DFT results

Q: What does PBEsol ΔSCF on r2SCAN+rVV10 geometries give for a Hf atom (in a molecule with no bond to the surface; bonded to 3 N and 5 C) of intact adsorbed HfCp(NMe2)3 on amorphous SiO2 surface with OH at an areal density of 4.1 nm⁻² (surface coverage 0.69 nm⁻²) (remark: not checked against measurements; one small patch, and a learned potential made the glass; the surface is metastable, as it has a lower form; at best metastable, as a reacted form is lower; less sure for a transition metal in a compound)?
A: The ΔBE(Hf 4f7/2) relative to Hf bonded to 3 N and 5 C in HfCp(NMe2)3(g) is 0.86 eV.

Q: What does PBEsol ΔSCF on r2SCAN+rVV10 geometries give for a surface Hf atom (bonded to 6 O, and to N of the adsorbate; 1.1 Å below the adsorbate-free surface's top heavy atom) beside intact adsorbed aniline on clean (-111)-oriented monoclinic HfO2 surface (surface coverage 0.76 nm⁻²) (remark: its lab check passed, but had no case like this; less sure for a transition metal in a compound)?
A: The binding energy offset of the hafnium 4f7/2 photoemission peak from the substrate's own peak is 0.14 eV.

Q: What does r2SCAN ΔSCF on r2SCAN+rVV10 geometries give for a Hf atom (in Br3Hf; bonded to 3 Br, and to Si of the surface) of the adsorbed product of the step Si-H* + HfBr4 → Si-HfBr3* + HBr on hydrogen-passivated Si(100)-2×1 surface with a single H on every dimer atom (surface coverage 0.85 nm⁻²) (remark: not checked against measurements; the product may have lower forms; less sure, as electrons probably drifted into a level that the hole pulls down; less sure for a transition metal in a compound)?
A: The ΔBE(Hf 4f7/2) vs. gas-phase HfBr4 (reference Hf bonded to 4 Br) is -2.33 eV and the final-state effect on the Hf 4f7/2 core-electron binding energy shift from Hf bonded to 4 Br in gaseous HfBr4 is -1.92 eV.

Task: estimate the PBEsol ΔSCF on r2SCAN+rVV10 geometries result for a Hf atom (in Cl3Hf; bonded to 3 Cl, and to 2 N and Ga of the surface) of the adsorbed product of the step HfCl4 → HfCl3* + Cl* on clean GaN(10-10) surface (surface coverage 1.01 nm⁻²) (remark: not checked against measurements; the product may have lower forms; less sure, as electrons probably drifted into a level that the hole pulls down; less sure for a transition metal in a compound).
Answer: ΔBE(Hf 4f7/2) vs. gas-phase HfCl4 (reference Hf bonded to 4 Cl) -2.16 eV

Task: estimate the r2SCAN ΔSCF on r2SCAN+rVV10 geometries result for a Hf atom (bonded to 4 Cl, and to 2 As and Ga of the surface) of intact adsorbed HfCl4 on clean GaAs(110) surface (surface coverage 0.74 nm⁻²) (remark: not checked against measurements; less sure, as electrons probably drifted into a level that the hole pulls down; less sure for a transition metal in a compound).
Answer: ΔBE(Hf 4f7/2) vs. gas-phase HfCl4 (reference Hf bonded to 4 Cl) -2.10 eV and final-state effect on the Hf 4f7/2 core-electron binding energy shift from Hf bonded to 4 Cl in gaseous HfCl4 -2.05 eV

Q: What does PBEsol ΔSCF on r2SCAN+rVV10 geometries give for a Hf atom (in Cl3Hf; bonded to 3 Cl, and to Si of the surface) of the adsorbed product of the step Si-H* + HfCl4 → Si-HfCl3* + HCl on Si0.5Ge0.5(100)-(2×1) with the dangling bond of every dimer atom saturated by one H (surface coverage 0.82 nm⁻²) (remark: not checked against measurements; one random arrangement of the alloy; the product may have lower forms; less sure, as electrons probably drifted into a level that the hole pulls down; less sure for a transition metal in a compound)?
A: The ΔBE(Hf 4f7/2) vs. gas-phase HfCl4 (reference Hf bonded to 4 Cl) is -2.73 eV.

Q: What does HSE06 ΔSCF on r2SCAN+rVV10 geometries give for a Hf atom (in ClH4HfN2; bonded to 2 N and Cl, and to 4 N of the surface) of the adsorbed product of the step N-HfCl2(NH2)* + NH3 → N-HfCl(NH2)2* + HCl (earlier: HfCl4 binds at N-H and loses Cl as HCl, then NH3 replaces the grafted group's Cl with NH2, releasing HCl) on β-Si3N4(0001) with 6.0 NH2 and 6.0 NH per nm² (coverage 0.67 per nm²) (remark: not checked against measurements; the product may have lower forms; less sure for a transition metal in a compound)?
A: The ΔBE(Hf 4f7/2) vs. gas-phase HfCl4 (reference Hf bonded to 4 Cl) is -4.84 eV.

Q: What does r2SCAN ΔSCF on r2SCAN+rVV10 geometries give for a Hf atom (bonded to 4 Cl, and to Al of the surface) of intact adsorbed HfCl4 on bare RuAl(110) (coverage 1.00 per nm²) (remark: not checked against measurements; at best metastable, as a reacted form is lower; less sure for a transition metal in a compound)?
A: The ΔBE(Hf 4f7/2) vs. Hf bonded to 4 Cl in gas-phase HfCl4, after adding the work function Φ of the adsorbate-free surface is -3.92 eV, the initial-state component of the Hf 4f7/2 XPS chemical shift with respect to Hf coordinated by 4 Cl in gaseous HfCl4, after addition of the adsorbate-free substrate's work function is -0.74 eV and the relaxation contribution to the Hf 4f7/2 chemical shift relative to Hf bonded to 4 Cl in the free HfCl4 molecule, after addition of the adsorbate-free substrate's work function is -3.18 eV.

Task: estimate the HSE06 ΔSCF on r2SCAN+rVV10 geometries result for a Hf atom (in C11H24HfN3; bonded to 3 N and 5 C, and to O of the surface) of reacted HfCp(NMe2)3 (turned into C11H24HfN3 (with H from the slab, on O)) on OH-terminated anatase TiO2(001) (4.7 terminal OH nm⁻²) (surface coverage 0.78 nm⁻²) (remark: not checked against measurements; the real surface's full reconstruction is left out; other products may be lower; less sure for a transition metal in a compound).
Answer: ΔBE(Hf 4f7/2) relative to Hf bonded to 3 N and 5 C in HfCp(NMe2)3(g) 0.46 eV

Task: estimate the PBEsol ΔSCF on r2SCAN+rVV10 geometries result for a Hf atom (bonded to 4 Br, and to 3 Cu of the surface) of intact adsorbed HfBr4 on pristine Cu(111) (surface coverage 1.14 nm⁻²) (remark: not checked against measurements; less sure for a transition metal in a compound).
Answer: ΔBE(Hf 4f7/2) vs. Hf bonded to 4 Br in gas-phase HfBr4, after adding the work function Φ of the adsorbate-free surface -2.86 eV

Q: What does r2SCAN ΔSCF on r2SCAN+rVV10 geometries give for a Hf atom (in C6H18HfN3; bonded to 3 N, and to 3 O of the surface) of the adsorbed product of the step O-H* + Hf(NMe2)4 → O-Hf(NMe2)3* + HNMe2 on hydroxylated MgO(111) (13.1 bridging OH/nm²) (surface coverage 1.09 nm⁻²) (remark: not checked against measurements; the product may have lower forms; less sure for a transition metal in a compound)?
A: The Hf 4f7/2 binding energy shift relative to Hf bonded to 4 N in gas-phase Hf(NMe2)4 is -2.05 eV, the initial-state part of the Hf 4f7/2 shift (relative to Hf bonded to 4 N in gaseous Hf(NMe2)4) is -1.36 eV and the final-state (screening) part of the Hf 4f7/2 shift (relative to Hf bonded to 4 N in gaseous Hf(NMe2)4) is -0.69 eV.

Task: estimate the r2SCAN ΔSCF on r2SCAN+rVV10 geometries result for a Hf atom (in Cl3Hf; bonded to 3 Cl, and to 3 S of the surface) of the adsorbed product of the step S-H* + HfCl4 → S-HfCl3* + HCl on zinc-blende ZnS(110), with one H2S for each top Zn, a third of them split into SH and H (surface coverage 0.82 nm⁻²) (remark: not checked against measurements; the surface is metastable, as it has a lower form; the product may have lower forms; less sure, as electrons probably drifted into a level that the hole pulls down; less sure for a transition metal in a compound).
Answer: ΔBE(Hf 4f7/2) vs. gas-phase HfCl4 (reference Hf bonded to 4 Cl) -2.36 eV and final-state effect on the Hf 4f7/2 core-electron binding energy shift from Hf bonded to 4 Cl in gaseous HfCl4 -1.68 eV

Q: What does r2SCAN ΔSCF on r2SCAN+rVV10 geometries give for a Hf atom (bonded to 4 I, and to 3 O of the surface) of intact adsorbed HfI4 on hydroxylated α-Al2O3(0001), with 15.3 bridging OH per nm² (coverage 0.73 per nm²) (remark: not checked against measurements; less sure for a transition metal in a compound)?
A: The ΔBE(Hf 4f7/2) vs. gas-phase HfI4 (reference Hf bonded to 4 I) is -2.06 eV, the initial-state term of ΔEB(Hf 4f7/2) relative to Hf attached to 4 I in HfI4 gas is -1.32 eV and the final-state effect on the Hf 4f7/2 core-electron binding energy shift from Hf bonded to 4 I in gaseous HfI4 is -0.74 eV.

Task: estimate the PBEsol ΔSCF on r2SCAN+rVV10 geometries result for a Hf atom (bonded to 4 N, and to 2 Al of the surface) of intact adsorbed Hf(NMe2)4 on bare Al(111) (coverage 0.91 per nm²) (remark: not checked against measurements; less sure for a transition metal in a compound).
Answer: core-level Hf 4f7/2 binding-energy shift (relative to Hf bonded to 4 N in gaseous Hf(NMe2)4, after adding the adsorbate-free surface's work function) -0.28 eV

Task: estimate the PBEsol ΔSCF on r2SCAN+rVV10 geometries result for a Hf atom (bonded to 4 Cl, and to 4 W of the surface) of intact adsorbed HfCl4 on bare W(110) (coverage 0.88 per nm²) (remark: not checked against measurements; less sure for a transition metal in a compound).
Answer: ΔBE(Hf 4f7/2) vs. Hf bonded to 4 Cl in gas-phase HfCl4, after adding the work function Φ of the adsorbate-free surface -3.94 eV

Task: estimate the r2SCAN ΔSCF on r2SCAN+rVV10 geometries result for a Hf atom (bonded to 4 N, and to 2 Ru of the surface) of intact adsorbed Hf(NMe2)4 on Ru(0001), with a full layer of H in fcc hollows (coverage 0.99 per nm²) (remark: not checked against measurements; partly dissociated, with a bond stretched by over 18%; a bond of the surface opens; less sure for a transition metal in a compound).
Answer: core-level Hf 4f7/2 binding-energy shift (relative to Hf bonded to 4 N in gaseous Hf(NMe2)4, after adding the adsorbate-free surface's work function) 0.26 eV, initial-state part of the Hf 4f7/2 shift (relative to Hf bonded to 4 N in gaseous Hf(NMe2)4, after adding the adsorbate-free surface's work function) 2.31 eV and final-state (screening) part of the Hf 4f7/2 shift (relative to Hf bonded to 4 N in gaseous Hf(NMe2)4, after adding the adsorbate-free surface's work function) -2.05 eV

Q: What does r2SCAN ΔSCF on r2SCAN+rVV10 geometries give for a Hf atom (bonded to 4 F, and to N of the surface) of intact adsorbed HfF4 on clean TiN(100) surface (surface coverage 0.86 nm⁻²) (remark: not checked against measurements; less sure for a transition metal in a compound)?
A: The ΔBE(Hf 4f7/2) vs. Hf bonded to 4 F in gas-phase HfF4, after adding the work function Φ of the adsorbate-free surface is -5.94 eV, the initial-state component of the Hf 4f7/2 XPS chemical shift with respect to Hf coordinated by 4 F in gaseous HfF4, after addition of the adsorbate-free substrate's work function is -1.60 eV and the relaxation contribution to the Hf 4f7/2 chemical shift relative to Hf bonded to 4 F in the free HfF4 molecule, after addition of the adsorbate-free substrate's work function is -4.34 eV.

Task: estimate the HSE06 ΔSCF on r2SCAN+rVV10 geometries result for a Hf atom (in C6H18HfN3; bonded to 3 N, and to 2 O of the surface) of the adsorbed product of the step O-H* + Hf(NMe2)4 → O-Hf(NMe2)3* + HNMe2 on hydroxyl-terminated bixbyite In2O3(111) with 3.4 bridging OH groups per square nanometer (surface coverage 0.56 nm⁻²) (remark: not checked against measurements; the product may have lower forms; less sure for a transition metal in a compound).
Answer: Hf 4f7/2 binding energy shift relative to Hf bonded to 4 N in gas-phase Hf(NMe2)4 -0.57 eV